Computed values

When LaY2O4 (space group Cmcm) is calculated with SevenNet-0 (machine-learned potential), the lowest zone-center optical phonon frequency (negative if imaginary) is -72.86 cm^-1.
We ran MACE-MPA-0 (machine-learned potential) on SrLaZnNbO₆ (space group P1, no. 1) and found that its lowest zone-center optical phonon frequency (negative if imaginary) is 40.71 cm^-1.
When cubic Laves phase CaPd₂ is calculated with DFT-PBEsol, the lowest zone-center optical phonon frequency (negative if imaginary) is 72.46 cm^-1.
When the Ru-Co-Ni-Al compound Ru₃CoNiAl₅ (space group P4mm, no. 99) is calculated with DFT-PBEsol, the lowest zone-center optical phonon frequency (negative if imaginary) is 85.12 cm^-1.
When CClN (space group I4mm, no. 107) is calculated with DFT (LDA), the lowest zone-center optical phonon frequency (negative if imaginary) is 141.5 cm^-1.
We ran DFT (r2SCAN) on the Hf-Fe-Ir compound HfFeIr₂ (space group P4/mmm, no. 123) (remark: doubtful: it relaxed to a cell whose proportions differ from the given one's by over 8%) and found that its lowest zone-center optical phonon frequency (negative if imaginary) is 111.9 cm^-1.
We ran DFT-PBEsol on CaTiIrAl (space group F-43m) and found that its lowest zone-center optical phonon frequency (negative if imaginary) is 152.4 cm^-1 and its birefringence n∥ − n⊥ relative to the optic axis is 0.000.
We ran HISS on the titanium vanadium silicide TiVSi (space group P4/nmm, no. 129) and found that its lowest zone-center optical phonon frequency (negative if imaginary) is 177.4 cm^-1.
We ran PET-MAD-S 1.6+D3(BJ) (machine-learned potential) on C₂H₉N₄O₄As (space group Cc, no. 9) and found that its lowest zone-center optical phonon frequency (negative if imaginary) is 33.15 cm^-1.
When SbNi2GaO6 (space group R3) is calculated with MACE-MPA-0 (machine-learned potential), the lowest zone-center optical phonon frequency (negative if imaginary) is 164.3 cm^-1.
When Mg₂Mn₄Se₄TeS (space group Cm, no. 8) is calculated with PET-OMat-S (machine-learned potential), the lowest zone-center optical phonon frequency (negative if imaginary) is 45.53 cm^-1.
We ran MACE-MPA-0+D3(BJ) (machine-learned potential) on ZnHgSSe (space group P3m1, no. 156) (-4.5% (101̄0) biaxial strain) and found that its lowest zone-center optical phonon frequency (negative if imaginary) is 28.19 cm^-1.